Calculated properties

Cd4S3Te (P3m1), -3.6% biaxial strain in the (0001) plane | PET-MAD-S 1.6 (machine-learned potential) | lowest zone-center optical phonon frequency (negative if imaginary) 24.06 cm⁻¹
trigonal Hf<sub>2</sub>GeO<sub>6</sub> (P-3m1, No. 164) | r2SCAN | heat of formation -2.90 eV atom⁻¹